Calculated properties

DFT-r2SCAN predicts that holmium iridium silicide (HoIr2Si2) in P4/nmm, no. 129 has a density of electronic states at εF of 0.43 per eV per atom. DFT-r2SCAN gives yttrium zinc selenide (Y5Zn2Se2) in Cmce, no. 64 a density of electronic states at εF of 0.69 per eV per atom.